Calculated properties

rock-salt InAs (Fm-3m) by r2SCAN → phonon-limited resistivity at room temperature along the most conductive direction (r2SCAN) 34.66 uOhm cm
h-ScRuSi by r2SCAN → phonon-limited resistivity at room temperature along the most conductive direction (r2SCAN) 35.02 uOhm cm, resistivity anisotropy ρ<sub>max</sub>/ρ<sub>min</sub> (r2SCAN) 11.23, electrical resistivity due to phonon scattering at 77 K, calculated with Ziman's formula and the r2SCAN functional 8.90 uOhm cm, phonon-limited (1/ρ)(dρ/dT) at room temperature 0.40 % per K, Drude mean free time of electrons at room temperature from the r2SCAN functional 9.2 fs, Drude plasma frequency calculated with r2SCAN 2.44 eV
LiPt<sub>2</sub>Zn (#123) by r2SCAN → phonon-limited resistivity at room temperature along the most conductive direction (r2SCAN) 4.02 uOhm cm, resistivity anisotropy ρ<sub>max</sub>/ρ<sub>min</sub> (r2SCAN) 1.01, phonon-limited electrical resistivity at 77 K from the Ziman formula 0.78 uOhm cm, temperature coefficient of the phonon-limited resistivity at room temperature in r2SCAN 0.359 % per K, Drude mean free time of electrons at room temperature from the r2SCAN functional 25.2 fs, Drude plasma frequency calculated with r2SCAN 6.91 eV
Sc2MgH2 (I4/mmm) by r2SCAN → phonon-limited resistivity at room temperature along the most conductive direction (r2SCAN) 17.55 uOhm cm
K<sub>2</sub>PdC<sub>6</sub>Sb<sub>2</sub> (#164) by r2SCAN → phonon-limited resistivity at room temperature along the most conductive direction (r2SCAN) 14.51 uOhm cm, resistivity anisotropy ρ<sub>max</sub>/ρ<sub>min</sub> (r2SCAN) 62.50, electrical resistivity due to phonon scattering at 77 K, calculated with Ziman's formula and the r2SCAN functional 3.83 uOhm cm, temperature coefficient of the phonon-limited resistivity at room temperature in r2SCAN 0.452 % per K, Drude mean free time of electrons at room temperature from the r2SCAN functional 18.3 fs, Drude plasma frequency calculated with r2SCAN 3.52 eV
Li<sub>3</sub>Pt<sub>3</sub>BeB (#174) by r2SCAN → phonon-limited resistivity at room temperature along the most conductive direction (r2SCAN) 20.26 uOhm cm, resistivity anisotropy ρ<sub>max</sub>/ρ<sub>min</sub> (r2SCAN) 1.07, electrical resistivity due to phonon scattering at 77 K, calculated with Ziman's formula and the r2SCAN functional 3.29 uOhm cm, phonon-limited (1/ρ)(dρ/dT) at room temperature 0.393 % per K, Drude mean free time of electrons at room temperature from the r2SCAN functional 10.5 fs, Drude plasma frequency calculated with r2SCAN 4.69 eV
Ca₂TlN (R3̄m) by r2SCAN → phonon-limited resistivity at room temperature along the most conductive direction (r2SCAN) 98.48 uOhm cm, resistivity anisotropy ρ<sub>max</sub>/ρ<sub>min</sub> (r2SCAN) 25.38, electrical resistivity due to phonon scattering at 77 K, calculated with Ziman's formula and the r2SCAN functional 35.79 uOhm cm, temperature coefficient of the phonon-limited resistivity at room temperature in r2SCAN 0.336 % per K, Drude mean free time of electrons at room temperature from the r2SCAN functional 3.5 fs, Drude plasma frequency calculated with r2SCAN 3.09 eV
LaMgSiB<sub>3</sub> (#139) by r2SCAN → phonon-limited resistivity at room temperature along the most conductive direction (r2SCAN) 11.24 uOhm cm, resistivity anisotropy ρ<sub>max</sub>/ρ<sub>min</sub> (r2SCAN) 2.03, electrical resistivity due to phonon scattering at 77 K, calculated with Ziman's formula and the r2SCAN functional 1.53 uOhm cm, phonon-limited (1/ρ)(dρ/dT) at room temperature 0.461 % per K, Drude mean free time of electrons at room temperature from the r2SCAN functional 27.0 fs, Drude plasma frequency calculated with r2SCAN 3.66 eV
Zr<sub>2</sub>ZnGa<sub>5</sub> (#139) by r2SCAN → phonon-limited resistivity at room temperature along the most conductive direction (r2SCAN) 13.46 uOhm cm, resistivity anisotropy ρ<sub>max</sub>/ρ<sub>min</sub> (r2SCAN) 1.01, electrical resistivity due to phonon scattering at 77 K, calculated with Ziman's formula and the r2SCAN functional 2.17 uOhm cm, temperature coefficient of the phonon-limited resistivity at room temperature in r2SCAN 0.359 % per K, Drude mean free time of electrons at room temperature from the r2SCAN functional 10.1 fs, Drude plasma frequency calculated with r2SCAN 5.99 eV
TiAs (P63/mmc) by r2SCAN → phonon-limited resistivity at room temperature along the most conductive direction (r2SCAN) 33.20 uOhm cm
Ti<sub>2</sub>GeSi<sub>3</sub> (#5) by r2SCAN → phonon-limited resistivity at room temperature along the most conductive direction (r2SCAN) 11.48 uOhm cm, resistivity anisotropy ρ<sub>max</sub>/ρ<sub>min</sub> (r2SCAN) 1.13, electrical resistivity due to phonon scattering at 77 K, calculated with Ziman's formula and the r2SCAN functional 1.00 uOhm cm, temperature coefficient of the phonon-limited resistivity at room temperature in r2SCAN 0.409 % per K, Drude relaxation time at room temperature 14.3 fs, Drude plasma frequency calculated with r2SCAN 5.24 eV
LaAu<sub>2</sub> (#191) by r2SCAN → phonon-limited resistivity at room temperature along the most conductive direction (r2SCAN) 29.24 uOhm cm, resistivity anisotropy ρ<sub>max</sub>/ρ<sub>min</sub> (r2SCAN) 1.38, electrical resistivity due to phonon scattering at 77 K, calculated with Ziman's formula and the r2SCAN functional 7.45 uOhm cm, temperature coefficient of the phonon-limited resistivity at room temperature in r2SCAN 0.339 % per K, Drude mean free time of electrons at room temperature from the r2SCAN functional 6.1 fs, Drude plasma frequency calculated with r2SCAN 4.98 eV
Ir<sub>2</sub>BeAl (#225) by r2SCAN → phonon-limited resistivity at room temperature along the most conductive direction (r2SCAN) 2.37 uOhm cm, resistivity anisotropy ρ<sub>max</sub>/ρ<sub>min</sub> (r2SCAN) 1, electrical resistivity due to phonon scattering at 77 K, calculated with Ziman's formula and the r2SCAN functional 0.30 uOhm cm, temperature coefficient of the phonon-limited resistivity at room temperature in r2SCAN 0.40 % per K, Drude mean free time of electrons at room temperature from the r2SCAN functional 34.2 fs, Drude plasma frequency calculated with r2SCAN 7.76 eV
YbCu<sub>2</sub>Ge<sub>2</sub> (#139) by r2SCAN → phonon-limited resistivity at room temperature along the most conductive direction (r2SCAN) 7.85 uOhm cm, resistivity anisotropy ρ<sub>max</sub>/ρ<sub>min</sub> (r2SCAN) 1.47, electrical resistivity due to phonon scattering at 77 K, calculated with Ziman's formula and the r2SCAN functional 1.78 uOhm cm, temperature coefficient of the phonon-limited resistivity at room temperature in r2SCAN 0.36 % per K, Drude mean free time of electrons at room temperature from the r2SCAN functional 20.3 fs, Drude plasma frequency calculated with r2SCAN 4.91 eV
cubic Laves phase YAl<sub>2</sub> by r2SCAN → phonon-limited resistivity at room temperature along the most conductive direction (r2SCAN) 28.50 uOhm cm, resistivity anisotropy ρ<sub>max</sub>/ρ<sub>min</sub> (r2SCAN) 1, electrical resistivity due to phonon scattering at 77 K, calculated with Ziman's formula and the r2SCAN functional 3.22 uOhm cm, phonon-limited (1/ρ)(dρ/dT) at room temperature 0.385 % per K, Drude mean free time of electrons at room temperature from the r2SCAN functional 12.4 fs, Drude plasma frequency calculated with r2SCAN 3.72 eV
TiAl<sub>2</sub>Si (#119) by r2SCAN → phonon-limited resistivity at room temperature along the most conductive direction (r2SCAN) 28.76 uOhm cm, resistivity anisotropy ρ<sub>max</sub>/ρ<sub>min</sub> (r2SCAN) 2.39, electrical resistivity due to phonon scattering at 77 K, calculated with Ziman's formula and the r2SCAN functional 2.27 uOhm cm, temperature coefficient of the phonon-limited resistivity at room temperature in r2SCAN 0.433 % per K, Drude mean free time of electrons at room temperature from the r2SCAN functional 44.3 fs, Drude plasma frequency calculated with r2SCAN 1.76 eV
Ta<sub>2</sub>ReOs (#225) by r2SCAN → phonon-limited resistivity at room temperature along the most conductive direction (r2SCAN) 42.41 uOhm cm, resistivity anisotropy ρ<sub>max</sub>/ρ<sub>min</sub> (r2SCAN) 1, electrical resistivity due to phonon scattering at 77 K, calculated with Ziman's formula and the r2SCAN functional 7.13 uOhm cm, temperature coefficient of the phonon-limited resistivity at room temperature in r2SCAN 0.355 % per K, Drude mean free time of electrons at room temperature from the r2SCAN functional 4.7 fs, Drude plasma frequency calculated with r2SCAN 4.96 eV
ThNiIn (P-62m) by r2SCAN → phonon-limited resistivity at room temperature along the most conductive direction (r2SCAN) 40.47 uOhm cm
TiCu<sub>2</sub>P (#63) by r2SCAN → phonon-limited resistivity at room temperature along the most conductive direction (r2SCAN) 26.67 uOhm cm, resistivity anisotropy ρ<sub>max</sub>/ρ<sub>min</sub> (r2SCAN) 1.38, electrical resistivity due to phonon scattering at 77 K, calculated with Ziman's formula and the r2SCAN functional 3.47 uOhm cm, temperature coefficient of the phonon-limited resistivity at room temperature in r2SCAN 0.388 % per K, Drude mean free time of electrons at room temperature from the r2SCAN functional 11.4 fs, Drude plasma frequency calculated with r2SCAN 3.74 eV
YAlSi (#63) by r2SCAN → phonon-limited resistivity at room temperature along the most conductive direction (r2SCAN) 11.39 uOhm cm, resistivity anisotropy ρ<sub>max</sub>/ρ<sub>min</sub> (r2SCAN) 2.61, electrical resistivity due to phonon scattering at 77 K, calculated with Ziman's formula and the r2SCAN functional 1.64 uOhm cm, temperature coefficient of the phonon-limited resistivity at room temperature in r2SCAN 0.39 % per K, Drude mean free time of electrons at room temperature from the r2SCAN functional 16.6 fs, Drude plasma frequency calculated with r2SCAN 4.33 eV
LiCu2Al (Fm-3m) by r2SCAN → phonon-limited resistivity at room temperature along the most conductive direction (r2SCAN) 4.27 uOhm cm, resistivity anisotropy ρ<sub>max</sub>/ρ<sub>min</sub> (r2SCAN) 1, phonon-limited electrical resistivity at 77 K from the Ziman formula 0.64 uOhm cm, temperature coefficient of the phonon-limited resistivity at room temperature in r2SCAN 0.378 % per K, Drude mean free time of electrons at room temperature from the r2SCAN functional 15.0 fs, Drude plasma frequency calculated with r2SCAN 8.74 eV
SrPt<sub>3</sub>Be<sub>2</sub> (#191) by r2SCAN → phonon-limited resistivity at room temperature along the most conductive direction (r2SCAN) 4.16 uOhm cm, resistivity anisotropy ρ<sub>max</sub>/ρ<sub>min</sub> (r2SCAN) 4.29, electrical resistivity due to phonon scattering at 77 K, calculated with Ziman's formula and the r2SCAN functional 1.44 uOhm cm, temperature coefficient of the phonon-limited resistivity at room temperature in r2SCAN 0.38 % per K, Drude mean free time of electrons at room temperature from the r2SCAN functional 16.3 fs, Drude plasma frequency calculated with r2SCAN 5.93 eV
HfAg (P4/nmm) by r2SCAN → phonon-limited resistivity at room temperature along the most conductive direction (r2SCAN) 15.07 uOhm cm, resistivity anisotropy ρ<sub>max</sub>/ρ<sub>min</sub> (r2SCAN) 1.47, electrical resistivity due to phonon scattering at 77 K, calculated with Ziman's formula and the r2SCAN functional 3.23 uOhm cm, temperature coefficient of the phonon-limited resistivity at room temperature in r2SCAN 0.35 % per K, Drude mean free time of electrons at room temperature from the r2SCAN functional 14.9 fs, Drude plasma frequency calculated with r2SCAN 4.42 eV
Cu<sub>2</sub>Be (#139) by r2SCAN → phonon-limited resistivity at room temperature along the most conductive direction (r2SCAN) 3.71 uOhm cm, resistivity anisotropy ρ<sub>max</sub>/ρ<sub>min</sub> (r2SCAN) 1.4, electrical resistivity due to phonon scattering at 77 K, calculated with Ziman's formula and the r2SCAN functional 0.53 uOhm cm, temperature coefficient of the phonon-limited resistivity at room temperature in r2SCAN 0.40 % per K, Drude relaxation time at room temperature 15.8 fs, Drude plasma frequency calculated with r2SCAN 8.68 eV
Li<sub>2</sub>Si (#166) by r2SCAN → phonon-limited resistivity at room temperature along the most conductive direction (r2SCAN) 13.49 uOhm cm
CsIrAs (#129) by r2SCAN → phonon-limited resistivity at room temperature along the most conductive direction (r2SCAN) 25.27 uOhm cm
ScCuSn (#186) by r2SCAN → phonon-limited resistivity at room temperature along the most conductive direction (r2SCAN) 16.58 uOhm cm, resistivity anisotropy ρ<sub>max</sub>/ρ<sub>min</sub> (r2SCAN) 2.92, electrical resistivity due to phonon scattering at 77 K, calculated with Ziman's formula and the r2SCAN functional 3.09 uOhm cm, temperature coefficient of the phonon-limited resistivity at room temperature in r2SCAN 0.366 % per K, Drude mean free time of electrons at room temperature from the r2SCAN functional 58.8 fs, Drude plasma frequency calculated with r2SCAN 1.98 eV
RbCu<sub>4</sub>Se<sub>3</sub> (#123) by r2SCAN → phonon-limited resistivity at room temperature along the most conductive direction (r2SCAN) 69.45 uOhm cm
ScH (#129) by r2SCAN → phonon-limited resistivity at room temperature along the most conductive direction (r2SCAN) 34.63 uOhm cm, resistivity anisotropy ρ<sub>max</sub>/ρ<sub>min</sub> (r2SCAN) 1.98, electrical resistivity due to phonon scattering at 77 K, calculated with Ziman's formula and the r2SCAN functional 6.99 uOhm cm, temperature coefficient of the phonon-limited resistivity at room temperature in r2SCAN 0.377 % per K, Drude mean free time of electrons at room temperature from the r2SCAN functional 10.2 fs, Drude plasma frequency calculated with r2SCAN 3.05 eV
YbCu<sub>2</sub>Al<sub>2</sub> (#139) by r2SCAN → phonon-limited resistivity at room temperature along the most conductive direction (r2SCAN) 7.95 uOhm cm, resistivity anisotropy ρ<sub>max</sub>/ρ<sub>min</sub> (r2SCAN) 1.48, electrical resistivity due to phonon scattering at 77 K, calculated with Ziman's formula and the r2SCAN functional 1.43 uOhm cm, temperature coefficient of the phonon-limited resistivity at room temperature in r2SCAN 0.367 % per K
LiPtH2 (P4/mmm) by r2SCAN → phonon-limited resistivity at room temperature along the most conductive direction (r2SCAN) 3.16 uOhm cm
RbPd5TlTe2 (P4/mmm) by r2SCAN → phonon-limited resistivity at room temperature along the most conductive direction (r2SCAN) 23.79 uOhm cm, resistivity anisotropy ρ<sub>max</sub>/ρ<sub>min</sub> (r2SCAN) 70.18, electrical resistivity due to phonon scattering at 77 K, calculated with Ziman's formula and the r2SCAN functional 7.14 uOhm cm, temperature coefficient of the phonon-limited resistivity at room temperature in r2SCAN 0.346 % per K, Drude mean free time of electrons at room temperature from the r2SCAN functional 13.3 fs, Drude plasma frequency calculated with r2SCAN 3.22 eV